First-principles data

As measured, unstrained SnO2 (tetragonal, P42/mnm) has a band gap of 3.6 eV. When tetragonal rutile SnO2 (+4.5% biaxial strain in the (001) plane, other dimensions held) is calculated with GW (G0W0@PBE), the theoretical electronic band gap is 1.25 eV.

When B2NP in P-4m2 (-0.5% biaxial strain in the (001) plane) is calculated with PBE0@PBE, the theoretical electronic band gap is 2.73 eV.

When AlBNAs in R3m (-3% biaxial strain in the (0001) plane, other dimensions held) is calculated with revPBE, the theoretical electronic band gap is 0.00 eV.

When Si2GeSn in Pmm2 (+2.25% biaxial strain in the (001) plane, other dimensions held) is calculated with PBE0 (remark: doubtful: the step to a band edge, which was taken from another method's bands, may not hold here), the theoretical electronic band gap is 1.19 eV.